## Pd$_{2}$PtGe$_{4}$ (11$\bar{2}$0) (R$\bar{3}$m), 7.9 Å film
SevenNet-l3i5 (machine-learned potential) results
surface energy per unit area: 0.65 J/m2

## Zr3NbPd2 (P4/mmm), (110) surface, 9.5 Å film
r2SCAN+D3(BJ) results
surface energy per unit area: 2.07 J/m2

## SnSiO$_{4}$ (010) (Cmmm), 9.7 Å film
DFT-PBEsol results
surface energy per unit area: 1.34 J/m2

## Pb$_{7}$Se$_{6}$Te (100) (C2/m), 13.6 Å film
DFT-r2SCAN results
surface energy per unit area: 0.29 J/m2

## CdAg$_{2}$SiSSe$_{3}$ (010) (Cm), 12.2 Å film
DFT (LDA) results
remark: doubtful: it includes the strain energy of another functional's geometry
surface energy per unit area: 0.53 J/m2

## Ba$_{2}$SeTe (11$\bar{2}$0) (R$\bar{3}$m), 19.0 Å film
DFT-r2SCAN results
surface energy per unit area: 0.60 J/m2

## Sn$_{2}$Ba$_{3}$ (100) (P4$_{3}$2$_{1}$2), 13.1 Å film
DFT (LDA) results
remark: doubtful: it includes the strain energy of another functional's geometry
surface energy per unit area: 0.63 J/m2

## niobium sesquioxide (001) (C2/c), 9.2 Å film
HISS+SOC results
remark: doubtful: it includes the strain energy of another functional's geometry
surface energy per unit area: 1.88 J/m2

## Al$_{2}$NP (11$\bar{2}$0) (R3m), 6.9 Å film
MACE-MPA-0 (machine-learned potential) results
surface energy per unit area: 0.64 J/m2

## Cu$_{4}$Co$_{3}$ (11$\bar{2}$0) (R3m), 5.0 Å film
r2SCAN+rVV10 results
remark: doubtful: it includes the strain energy of another functional's geometry
surface energy per unit area: 2.42 J/m2

## TaZn8 (I4/mmm), (100) surface, 8.2 Å film
r2SCAN+rVV10+SOC results
remark: doubtful: it includes the strain energy of another functional's geometry
surface energy per unit area: 1.22 J/m2

## Zn$_{2}$Cd$_{3}$S$_{5}$ (100) (C2), 4.5 Å film
r2SCAN+D4 results
remark: doubtful: it includes the strain energy of another functional's geometry
surface energy per unit area: 0.81 J/m2

## PtNiSb4 (P2/m), (110) surface, 12.6 Å film
r2SCAN+rVV10 results
surface energy per unit area: 0.88 J/m2

## Mo$_{3}$Ti$_{2}$Si$_{3}$ (010) (Ibam), 9.7 Å film
DFT (LDA) results
remark: doubtful: it includes the strain energy of another functional's geometry
surface energy per unit area: 2.95 J/m2

## ZrCu$_{2}$Na$_{2}$S$_{4}$ (001) (C2/m), 19.5 Å film
DFT-HSE06 results
surface energy per unit area: 0.29 J/m2

## Mg2SSe (I-42d), (110) surface, 8.2 Å film
DFT-PBEsol results
surface energy per unit area: 0.56 J/m2